First-principles data

Within scalar-relativistic r2SCAN, the potassium–molybdenum neutral-atom pair in isolation (lowest electronic state found, interaction energy divided by the bare nuclear Coulomb repulsion) (remark: not checked against measurements) is found to have a screening function (1.2 Å apart) of 0.00572, a screening function (1.3 Å apart) of 0.00420, a screening function (1.4 Å apart) of 0.00310, a screening function (1.5 Å apart) of 0.00228, a screening function (1.6 Å apart) of 0.00167 and a screening function (1.8 Å apart) of 0.000947. gaseous IrHCl4 was studied in r2SCAN-D4//ωB97X-D3(BJ) (remark: the singlet is spin-contaminated, so the true gap may be twice this; strong spin-orbit coupling is left out), where its energy of the singlet relative to the triplet equals 19.8 kJ/mol. Within optB88-vdW//r2SCAN+rVV10, the reaction N-H* + SiCl4 → N-SiCl3* + HCl on amorphous Si₃N₄ surface with 4.3 NH₂ nm⁻² and 4.3 NH nm⁻² (surface cell area 1.16 nm²) (remark: not checked against measurements; its edge-sharing tetrahedra may be unusually reactive; one patch of a glass that a learned potential made; the slab has a lower form) is found to have a reaction energy (from the separated reactants to the separated products) of -0.63 eV. Within PBEsol, L10 PdZn (remark: not checked against measurements) is found to have an electron-phonon coupling constant λ of 0.163, a transport electron-phonon coupling constant λ_tr (along a) of 0.163, a transport electron-phonon coupling constant λ_tr (along c) of 0.197 and a logarithmic average phonon energy ω_log of 13.4 meV. One H2 molecule in amorphous SiO₂ (densified) was studied in transition-state theory on rev-vdW-DF2 on r2SCAN+rVV10 geometries (remark: not checked against measurements; the glass is a bond-switching model; uncertain by an order of magnitude or more; a real film may be far more permeable), where its log10 of the permeability in mol/(m s Pa) (dilute gas, 25 °C, median over 5 cells) equals -28.1, its log10 of the permeability in mol/(m s Pa) (dilute gas, 200 °C, median over 5 cells) equals -22.5, its log10 of the permeability in mol/(m s Pa) (dilute gas, 400 °C, median over 5 cells) equals -19.7 and its log10 of the permeability in mol/(m s Pa) (dilute gas, 900 °C, median over 5 cells) equals -16.8. the reaction IrF6* + B* → IrF5* + BF* on Ir(111) was studied in RPBE//rev-vdW-DF2 (remark: this method puts whole depositions too far uphill), where its reaction energy (each species adsorbed separately) equals -2.54 eV. Within ωB97M-V//r2SCAN+rVV10, the reaction Zr* + 4 F* + CH3CN(g) → Zr vacancy + ZrF4(CH3CN)(g) at a top Zr atom (originally bonded to 6 F) on β-ZrF₄ (100) facet (1.54 nm² supercell) (remark: not checked against measurements) is found to have an overall reaction energy per atom removed of 2.70 eV. Within PBEsol ΔSCF on r2SCAN+rVV10 geometries, a Ga atom (bonded to 3 C, and to O of the surface) of intact adsorbed GaMe3 on bare monoclinic HfO2(-111) (coverage 0.76 per nm²) (remark: not checked against measurements) is found to have a core-level Ga 2p3/2 binding-energy shift (relative to Ga bonded to 3 C in gaseous GaMe3) of -1.82 eV. I⁻ production by DEA to gas-phase RuI₂(CO)₂ with RuI(CO)₂ as the neutral fragment was studied in ωB97M-V//ωB97X-D3(BJ) (remark: not checked against measurements), where its thermochemical threshold energy at 0 K equals -1.02 eV. An O atom (bonded to 2 In and 1 Zn; 3.31 Å from the defect) at an O vacancy holding one H (charge +1; as H on metal; the missing O was bonded to 3 In; nearest metals In at 2.1 Å, In at 2.2 Å, In at 2.9 Å, In at 3.5 Å and Zn at 3.6 Å) in amorphous In-Zn mixed oxide with a molar In-to-Zn ratio of 1:5 was studied in HSE06 on r2SCAN geometries (remark: such values missed their lab check; a learned potential made the glass), where its quadrupole coupling C_Q of ¹⁷O equals 5.54 MHz. An In atom (with a share of the trapped electrons; neighbours O at 2.08, 2.10 and 2.11 Å; nearest metal In at 2.95 Å; 6.15 Å from the defect) at an O vacancy holding one H (charge -1; as H on metal; the missing O was bonded to 3 In; nearest metals In at 1.9 Å, In at 2.0 Å, In at 2.2 Å, Zn at 3.0 Å and In at 3.1 Å) in amorphous InGaZnO₄ was studied in HSE06 on r2SCAN geometries (remark: such values missed their lab check, which had only other elements; a learned potential made the glass; it may ionize in a larger cell; metals trap two of the electrons, and in HSE06 such forms are almost never as stable as charge +1), where its quadrupole coupling C_Q of ¹¹⁵In equals 135 MHz and its field-gradient asymmetry η equals 0.10. A chromium dopant on a carbon site in 3C-carborundum (q = +1, spin moment 3 μB, Cr relaxed off-site into an interstitial-vacancy-like configuration, defect density 1e20 cm⁻³, without phonon-carrier scattering) was studied in HSE06 (partly with r2SCAN force constants) + T-matrix and Boltzmann transport (remark: the same calculation in r2SCAN missed its lab check on dopants that give free carriers; the defect's scattering is probably a little low; leaves out scattering by the defect's spin or reorientation), where its mean phonon-defect scattering rate from the force-constant change alone (2 THz) equals 0.50 ns⁻¹, its mean phonon-defect scattering rate from the force-constant change alone (3 THz) equals 3.6 ns⁻¹, its mean phonon-defect scattering rate from the force-constant change alone (4 THz) equals 23 ns⁻¹, its mean phonon-defect scattering rate from the force-constant change alone (6 THz) equals 120 ns⁻¹, its mean phonon-defect scattering rate from the force-constant change alone (8 THz) equals 200 ns⁻¹ and its mean phonon-defect scattering rate from the force-constant change alone (12 THz) equals 150 ns⁻¹. Substitutional P on the N site at the (112̄0) prismatic stacking fault in AlN (aluminium nitride) [P6₃mc, No. 186] (R = 1/2[11̄01], q = 0) was studied in PBEsol on r2SCAN geometries (remark: not checked against measurements), where its segregation energy (on the site nearest the fault plane, negative if bound) equals -0.582 eV. Within r2SCAN on r2SCAN+rVV10 geometries, a Cl atom (bonded to Al; one of 3 alike) of intact adsorbed AlCl3 on Ru(0001) fully covered with fcc-site H (surface coverage 0.99 nm⁻²) is found to have a Bader charge of Cl (ground state) of -0.78 e, a Bader charge of Cl (with the core hole, counting its charge) of -0.02 e and an adsorbate's gain of Bader electrons with the core hole (which overstates the charge transfer) of 0.33. A cobalt dopant on a gallium site in β-gallium sesquioxide (ground-state configuration in each charge state) was studied in HSE06 (remark: not checked against measurements), where its relaxation volume (charge -1, Fermi level at the valence band top) equals 3.9 Å³ and its relaxation volume (charge -1, Fermi level at the conduction band bottom) equals -3.5 Å³. Within HSE06 (partly with r2SCAN force constants) + T-matrix and Boltzmann transport, an arsenic dopant on a zirconium site in m-zirconium(IV) oxide (charge state -1, free-carrier scattering neglected, defect concentration 1 × 10²⁰ cm⁻³, directionally averaged) (remark: the same calculation in r2SCAN missed its lab check on dopants that give free carriers; the defect's scattering is probably a little low; the host's anharmonic force constants fit less well than usual) is found to have a lattice thermal conductivity at 300 K (with only the defect's force-constant change) of 9.99 W/(m K).